We ran PBEsol on the TiN(100)-supported In_6 cluster (bare support) (lowest total energy among the structures sampled, no cluster-surface reaction) (remark: the same calculation in r2SCAN+rVV10 missed its lab check; a larger cell may hold a lower, longer shape) and found that its binding energy per atom relative to isolated adatoms (positive = bound) is 0.60 eV, its adatom detachment energy (one atom, final state an isolated adatom) is 0.50 eV, its average binding energy per atom of the supported cluster, free-atom reference (positive = bound) is 2.46 eV, its dissociation energy into adsorbed 4-atom and 2-atom clusters is 0.16 eV and its dissociation energy into adsorbed 3-atom and 3-atom clusters is 0.60 eV.
When a 3-atom Pt nanocluster on the Si(100)-(2×1) surface whose dimer atoms are each terminated by one H (lowest-energy configuration found, surface reaction allowed) is calculated with r2SCAN+rVV10 (remark: this method missed its lab check; may include a change of the surface itself; it reacts with the surface, and a lower structure may well be missing), the binding energy per atom relative to isolated adatoms (positive = bound) is 0.62 eV, the E_form per atom (vs. bulk metal) is 0.45 eV and the average binding energy per atom of the supported cluster, free-atom reference (positive = bound) is 5.66 eV.
We ran HSE06+D3(BJ)//r2SCAN+rVV10 on In_4/α-Al2O3(0001) (clean surface) (lowest total energy among the structures sampled, no cluster-surface reaction) (remark: the same calculation in r2SCAN+rVV10 missed its lab check; the flat form isn't level) and found that its binding energy per atom relative to isolated adatoms (positive = bound) is 0.50 eV, its average binding energy per atom of the supported cluster, free-atom reference (positive = bound) is 2.25 eV and its dissociation energy into adsorbed 2-atom and 2-atom clusters is 0.55 eV.
We ran rev-vdW-DF2 on a supported Ti_3 cluster on a single layer of MoS2 (lowest total energy among the structures sampled, no cluster-surface reaction) (remark: the same calculation in r2SCAN+rVV10 missed its lab check; rests on an intact structure that is metastable against reacting with the surface) and found that its binding energy per atom relative to isolated adatoms (positive = bound) is 1.38 eV, its adatom detachment energy (one atom, final state an isolated adatom) is 2.85 eV, its E_form per atom (vs. bulk metal) is 1.29 eV and its average binding energy per atom of the supported cluster, free-atom reference (positive = bound) is 4.09 eV.